Fr1 H1 Mn1 O10 P3 (C2, no. 5) / r²SCAN+U / H–O nearest-neighbor distance: 1.20 Å / P–O nearest-neighbor distance: 1.49 Å / Mn–O nearest-neighbor distance: 1.92 Å / Fr–O nearest-neighbor distance: 3.17 Å
Ge2 La7 Pt2 (Imm2, no. 44) / r2SCAN / La–Pt nearest-neighbor distance: 2.88 Å / La–Ge nearest-neighbor distance: 3.09 Å